Computed values

DFT (r2SCAN) run on RbScO2 [R-3m] finished: electron effective mass m* = 0.64 m_0
r²SCAN+rVV10 run on InBi2Se4I [R3m] finished: electron effective mass m* = 0.58 m_0
r²SCAN+rVV10 run on Cs2TlSbI6 [I4/m] finished: electron effective mass m* = 0.20 m_0
DFT (r2SCAN) run on Cu3Ga5As2Se6 [P-42m] finished: electron effective mass m* = 0.08 m_0
r²SCAN, without spin-orbit coupling run on indium monobromide (InBr) [Cmcm] finished: electron effective mass m* = 0.23 m_0
r²SCAN+rVV10 run on K2AgBi intermetallic [Cmcm] finished: electron effective mass m* = 0.24 m_0
DFT (r2SCAN) run on stolzite (lead tungsten oxide) finished: electron effective mass m* = 1.14 m_0